Simulation summary

At the DD-r2SCAN level, the Cd_Ga-F_i complex in gallium(III) nitride (ground-state structure at each charge state q) (remark: the spin is unsure; not checked against measurements) shows a lowest eigenvalue of the elastic dipole tensor in charge state 0 (positive for lattice expansion) of 20.1 eV, an intermediate eigenvalue of the elastic dipole tensor in charge state 0 (positive for lattice expansion) of 21.4 eV and a maximum eigenvalue of the elastic dipole tensor P_ij for q = 0 (positive = expansive) of 32.6 eV.
According to HSEsol, the Lu_Hf-Nb_Hf complex in monoclinic hafnium dioxide in P21/c, No. 14 (ground-state structure at each charge state q) (remark: the supercell may bias an open shell's anisotropy; not checked against measurements) has a lowest eigenvalue of the elastic dipole tensor in charge state -1, with the Fermi level at the VBM (positive for lattice expansion) of 2.9 eV, an elastic dipole tensor, middle principal component, q = -1, E_F at VBM, positive if the defect expands the lattice of 3.7 eV and a highest elastic dipole principal value for the defect with charge -1, Fermi level at the top of the valence band (expansion positive) of 8.4 eV.